ωB97M-V//r²SCAN+rVV10 gives tetrakis(tert-butoxo)hafnium adsorbed on a full inhibitor layer of ethanol (bound by EtOH + OH* → C2H5O* + H2O; 5.9 per nm²) on non-crystalline HfO2 with 6.7 surface OH groups per square nanometer (1.19 nm² cell) (remark: not checked against measurements; crowded by its periodic images; one patch of a glass that a learned potential made) a molecular adsorption energy (negative if bound) of -1.14 eV.

rev-vdW-DF2 gives the reaction SiHI3* → SiHI2* + I* on Si-terminated CoSi2(111) a Si-I distance in the transition state (breaking bond) of 2.79 Å, a magnitude of the transition state's imaginary frequency (rigid slab) of 57 cm-1, a net Bader charge on the adsorbate in the transition state of -0.10 e and a zero-point correction to the forward barrier of -0.03 eV.

HSE06 (partly with r²SCAN force constants) + T-matrix and Boltzmann transport gives Se on Ge's site in diamond-cubic Ge (Fd-3m) (charge +1, 1 unpaired electron, no free-carrier scattering, 1e20 defects/cm³) (remark: the same calculation in r2SCAN missed its lab check on dopants that give free carriers; leaves out scattering by the defect's spin or reorientation; from a small supercell, whose images affect the defect strongly) a lattice thermal conductivity at 200 K of 54.2 W/(m K), a lattice thermal conductivity at 400 K of 31.4 W/(m K) and a lattice thermal conductivity at 600 K of 22.3 W/(m K).

r²SCAN with semicore states predicts that an In atom (bonded to 5 O at 2.02 to 2.17 Å) in amorphous oxide with a metal composition of In:Ga:Zn = 2:1:1 (defect-free, quenched sample 2) (remark: such values missed their lab check, which had only other elements; a learned potential made the glass) has a quadrupole coupling C_Q of ¹¹⁵In of -276 MHz.

r2SCAN predicts that Be-substituted polar orthorhombic ZrO2 with Be on 3.12% of cation sites and 1.56% of the O sites vacant to compensate it ((111) film at 0% biaxial strain, one quasi-random Zr31BeO63 cell, single domain, axis 1 the long one and 3 along the polarization as counted from fluorite) (remark: not checked against measurements) has an elastic constant C44 of 80 GPa, an elastic constant C55 of 68 GPa and an elastic constant C66 of 108 GPa.

r²SCAN-D4//PBE0-D3(BJ) gives the gas-phase reaction SiCl3CH2CHCH2 → SiCl3CHCHCH2 + H (remark: not checked against measurements) a reaction enthalpy at 298 K of 332.2 kJ/mol.

rev-vdW-DF2 predicts that the breakup of surface-bound CHOH into an adsorbed COH fragment and one hydrogen adatom on the scandium/silicon-terminated (010) face of ScSi (c the shortest axis, b the longest) has a C-H distance in the transition state (breaking bond) of 1.63 Å, a magnitude of the transition state's imaginary frequency (rigid slab) of 937 cm-1, a net Bader charge on the adsorbate in the transition state of -2.03 e and a zero-point correction to the forward barrier of -0.18 eV.

a collision-limit estimate on r²SCAN-D4//PBE0-D3(BJ) with Lindemann falloff predicts that the gas-phase reaction CH3NHCN → CH3 + NHCN (remark: not checked against measurements) has a log10 of an upper bound on the rate constant in s⁻¹ (300 °C, in 100 Pa of N2) of -8.5.

HSE06 predicts that Ni(i) in ScAl7N8 (Cm) (an ordered alloy) (remark: a lower state may be missing; a charge may not be stable; this method missed its lab check) has a lowest stable charge of -2 e.

transition-state theory with Eckart tunneling on r²SCAN-D4//ωB97X-D3(BJ) predicts that the gas-phase protolysis Pt(acac)2 + N2H4 → Pt(NH2NH)(acac) + Hacac (Hacac: acetylacetone (enol), acac: acetylacetonate) (remark: the same calculation in ωB97M-V missed its lab check on rates) has a log10 of the rate constant in cm³ molecule⁻¹ s⁻¹ (100 °C, high-pressure limit) of -23.6, a log10 of the rate constant in cm³ molecule⁻¹ s⁻¹ (200 °C, high-pressure limit) of -21.6, a log10 of the rate constant in cm³ molecule⁻¹ s⁻¹ (300 °C, high-pressure limit) of -20.2 and a log10 of the rate constant in cm³ molecule⁻¹ s⁻¹ (400 °C, high-pressure limit) of -19.2.

r2SCAN predicts that Li(Zr) in monoclinic zirconia (P2_1/c) (net spin 1 μB at charge -2 and 0 μB at charge -3) (remark: one charge is never the lowest (negative U); such energies were too low in their lab check) has a vertical emission energy if radiative (electron capture at charge -2) of 2.29 eV.

transition-state theory on rev-vdW-DF2//r²SCAN+rVV10 gives tetrakis(ethylmethylamido)hafnium adsorbed on Mo native oxide, modeled as a-MoO3 with 4.1 OH/nm² (1.46 nm² cell) (remark: not checked against measurements; an electron probably moves on adsorption; one patch of a glass that a learned potential made) a Arrhenius activation energy of molecular desorption (250 °C) of 1.71 eV, a log10 of the rate constant of molecular desorption in s⁻¹ (150 °C) of -1.6, a log10 of the rate constant of molecular desorption in s⁻¹ (250 °C) of 2.4, a log10 of the rate constant of molecular desorption in s⁻¹ (350 °C) of 5.0 and a log10 of the rate constant of molecular desorption in s⁻¹ (450 °C) of 6.9.

rev-vdW-DF2 predicts that an ordered monolayer of the amine C10H6F17N (R-NH2 → RNH2*, R = 1H,1H,2H,2H-perfluorodecyl) on bare Cu2O(111) (1.61 molecules per nm², 1 per cell) (remark: a non-stoichiometric surface may be more stable; includes a rearrangement of the surface; the reference surface relaxed to a lower form) has a number of gauche bonds in the tails of 0 per cell, a mean number of bonds to the surface of 1 per molecule and a bond length from the molecule's N to the surface's Cu of 1.93 Å.

ωB97M-V//r²SCAN+rVV10 predicts that the reaction [C5H13O2Si]* + Ru(dmbd)(CO)3 → [C5H13O2Si]Ru(dmbd)(CO)2* + CO (Ru(dmbd)(CO)3 = tricarbonyl(2,3-dimethylbutadiene)ruthenium) at a full inhibitor layer of trimethoxy(propyl)silane (bound by Si(nPr)(OMe)3 + H* → SiC5H13O2* + CH4O; 2.8 per nm²), less one molecule per cell, on non-crystalline SiO2 with 4.1 surface OH groups per square nanometer (1.45 nm² cell) (remark: not checked against measurements; one patch of a glass that a learned potential made; the slab has a lower form) has a reaction energy (from the separated reactants to the adsorbed products) of 0.66 eV and a reaction energy (from the separated reactants to the separated products) of 0.81 eV.

r2SCAN predicts that an O atom (neighbours Ga at 1.89 Å (which has 3 O), Ga at 1.91 Å (5 O), Ga at 2.22 Å (5 O), Ga at 2.32 Å (5 O); 3.08 Å from the defect) at an O vacancy holding one H (charge 0; as H on metal; the missing O was bonded to 3 Ga; nearest metals Ga at 1.7 Å, Ga at 1.8 Å, Ga at 2.1 Å, Ga at 3.4 Å and Ga at 3.4 Å) in amorphous Ga2O3 (remark: a learned potential made the glass; this form is never the stable one in HSE06) has a net s spin on the atom (in its PAW sphere) of 0.004 electrons and a net p spin on the atom (in its PAW sphere) of 0.071 electrons.

rev-vdW-DF2 on r²SCAN+rVV10 geometries gives one CO2 molecule in Si4O5N2 glass (at one cell's lowest site, centred 2.58 Å from the nearest atom of the undisturbed glass, closest contact C to O 2.68 Å) (remark: not checked against measurements; a learned potential made the glass; for the intact gas, which may also react with the glass) a solution energy (from the free gas, negative if bound) of -0.19 eV.

r²SCAN with half a core hole predicts that an O atom (of a hydroxyl; neighbours Zn at 1.99 Å (which has 5 O), Ga at 2.01 Å (5 O), Zn at 2.25 Å (4 O); H at 0.989 Å; 0.99 Å from the defect) at interstitial H (charge +1; as a hydroxyl; nearest metals Ga at 2.5 Å, Zn at 2.5 Å, Zn at 2.7 Å, Ga at 2.7 Å and Ga at 2.8 Å) in InGaZnO4 in the amorphous phase (1 eV broadening, energy scale calibrated to ZnO's measured peak) (remark: such values missed their lab check; a learned potential made the glass; includes a lasting rearrangement of the glass) has an onset of the O K-edge absorption (where the cross-section reaches 0.25 Mb) of 533.72 eV, a centroid of the O K-edge absorption (over 528 to 548 eV) of 540.46 eV, a peak energy of the O K-edge absorption (1st of 2 peaks) of 536.4 eV and a peak energy of the O K-edge absorption (2nd of 2 peaks) of 541.2 eV.

ωB97X-D3(BJ) gives the gas-phase reaction Si(CH3)2(N(CH3)2)2 + B(OH)(OSiH3)2 → Si(CH3)2(N(CH3)2)(OB(OSiH3)2) + HN(CH3)2 (second reactant: a molecular model of boron's hydroxyl; surface modeled: silica) a Si-O distance (new bond in the first product) of 1.68 Å, a Si-O Mayer bond order (new bond in the first product) of 1.00, a Hirshfeld charge on the Si at the reaction site in the first product of 0.47 e, a H-N distance (new bond in the second product) of 1.01 Å and a H-N Mayer bond order (new bond in the second product) of 0.98.

ωB97M-V//ωB97X-D3(BJ) gives the gas-phase dissociation TiCl2(OMe)2⁺ → TiCl(OMe)2⁺ + Cl (remark: not checked against measurements) a dissociation energy at 0 K of 1.51 eV.

r2SCAN predicts that a Zn atom (bonded to 4 O; 3.53 Å from the defect) at an O vacancy (charge 0; the missing O was bonded to 1 In, 1 Ga and 2 Zn; nearest metals Ga at 1.7 Å, In at 1.9 Å, Zn at 2.4 Å, Zn at 2.9 Å and Zn at 2.9 Å) in amorphous oxide with a metal composition of In:Ga:Zn = 3:1:2 (remark: not checked against measurements; a learned potential made the glass; includes a lasting rearrangement of the glass; with the core hole its sign may differ) has an initial-state Zn 1s binding-energy shift (relative to its element's mean in the defect-free film) of 0.14 eV and an initial-state Zn 1s binding-energy shift (relative to the same atom without the defect) of 0.06 eV.

rev-vdW-DF2 predicts that an adlayer of Cp on Al/Rh-terminated RhAl(110) (1.77 nm² cell) (remark: a forced packing, past saturation) has a work function (4.5 per nm²) of 4.46 eV and a mean Bader charge per adsorbate (4.5 per nm²) of -0.44 e.

r2SCAN gives interfacial B in the Ru(0001)/β-Si3N4(0001) coincidence-lattice supercell (one solute atom per 1.58 nm², matched at 25:3 surface cells, rotated by 30°, Si3N4 strained by 2.6% and 2.6%) (remark: not checked against measurements; an idealized interface, with no sites tried inside the Si3N4) a segregation energy from an interstitial site in bulk Ru (negative if bound) (most stable site) of -1.84 eV.

HSE06-D3(BJ)//r²SCAN+rVV10 gives the reaction Zn* + pyridine(g) → Zn(py)* (py = pyridine) at a top Zn atom (originally bonded to 5 F) on ZnF2(110) (1.65 nm² cell) (remark: not checked against measurements) a reaction energy of the ligand's uptake of -1.63 eV.

RPBE on rescaled PBEsol geometries predicts that the Cu solute atom at the (0001) surface of ruthenium (P6_3/mmc) (unreconstructed, with the A step (close-packed, with a square microfacet), on the vicinal (01-19) surface with terraces 10.5 Å wide on average, between A and B steps in turn, one Cu per 8.1 Å of step) (remark: not checked against measurements) has a binding energy to the step (from its best terrace site to its best step site, positive if it gathers at steps) of 0.35 eV, a change in the step energy per length (on moving the Cu from the terrace to the step) of -43 meV/Å, a log10 of the ratio of its best step site's occupancy to its best terrace site's (dilute Boltzmann estimate at 25 °C) of 6.0, a log10 of the ratio of its best step site's occupancy to its best terrace site's (dilute Boltzmann estimate at 200 °C) of 3.8 and a log10 of the ratio of its best step site's occupancy to its best terrace site's (dilute Boltzmann estimate at 400 °C) of 2.6.

r2SCAN predicts that P at the coincidence interface of Rh(111) with N-terminated WC-type TaN(0001) (one solute atom per 1.00 nm², matched at 16:13 surface cells, rotated by 13.9°, TaN strained by 1.5% and 1.5%) (remark: not checked against measurements; an idealized interface, with no sites tried inside the TaN) has a segregation energy from a substitutional site in bulk Rh (negative if bound) (most stable site) of -0.93 eV.

HSE06 predicts that Re(Al) in wurtzite aluminum nitride (P6_3mc) (in its lowest form at each charge) (remark: not checked against measurements) has a lowest principal value of the elastic dipole (positive if it expands the crystal) (charge +1, Fermi level at the valence band top) of 4.1 eV, a middle principal value of the elastic dipole (positive if it expands the crystal) (charge +1, Fermi level at the valence band top) of 5.6 eV and a highest principal value of the elastic dipole (positive if it expands the crystal) (charge +1, Fermi level at the valence band top) of 6.0 eV.

r2SCAN predicts that a free-standing 0.81 nm diameter [110] nanowire of Rh (Fm-3m) (10 atoms per repeat) (remark: not checked against measurements; magnetic here, unlike the bulk, perhaps spuriously) has an excess energy over the bulk crystal (0 K) of 1.103 eV/atom and an excess energy per nominal surface area (0 K) of 2.59 J/m².

scalar-relativistic CCSD(T) predicts that an isolated neutral Pd–Cs atom pair (lowest electronic state found, head-on collision, by centre-of-mass energy) (remark: not checked against measurements) has a distance of closest approach (at 3000 eV) of 0.525 Å.

ωB97M-V/SMD//B3LYP-D4 with 12 explicit outer waters predicts that the reaction of [Ga(H2O)6]³⁺ with C2H3N3 in water to yield [Ga(C2H3N3)(H2O)5]³⁺ and H2O (ligand, in any protonation state: 1,2,3-triazole) (remark: this method missed its lab check; the method's mean absolute error on like measurements is 1.8 log units) has a log10 of the binding constant at 25 °C of -0.9 and a standard Gibbs energy of reaction at 25 °C of 5.4 kJ/mol.

r²SCAN+rVV10 gives wurtzite AlN co-doped with Ca (8.33% of cation sites) and Ti (8.33% of cation sites) ((0001) film at -1% biaxial strain, one quasi-random Al40Ca4Ti4N48 cell) a mean Born effective charge of N (perpendicular to c) of -2.62 e and a mean Born effective charge of N (along c) of -2.79 e.

r²SCAN + defect scattering theory predicts that Fe(Al) in nickel monoaluminide (Pm-3m) (remark: not checked against measurements; the functionals differ widely) has a residual resistivity in the dilute limit of 4.41 μΩ cm per at.%.

HSE06 gives Ir(Ga) in wurtzite gallium nitride (net spin 2 μB at charge 0 and 3 μB at charge -1) (remark: such energies were too low in their lab check) a vertical photoionization energy (electron release from charge -1) of 1.30 eV and a vertical emission energy if radiative (hole capture at charge -1) of 1.91 eV.